Computed values

At the r2SCAN+rVV10 level, the reaction C5H9O2* → C4H9* + CO2 at a full inhibitor layer of pivalic acid (bound by tBuCOOH → C5H9O2* + ½ H2; 3.4 per nm²) on Cu (111), bare (slab cell with a surface area of 1.48 nm²) shows a lower bound on the transition state's imaginary frequency of 50 cm-1.